the clean Au(100) surface after uptake of 17.8 S atoms/nm² (A = 1.34 nm² per surface cell) was studied in r²SCAN+rVV10 (remark: a rebuilt layer, which a real surface needn't reach; from a provisional projection), where its ICOHP_avg before modification (unbroken backbonds to Au neighbors, lifted surface Au coordinated to 2 added S) equals -0.69 eV and its avg. ICOHP, intact back bonds to Au (modified surface, lifted surface Au bonded to 2 added S) equals -0.40 eV.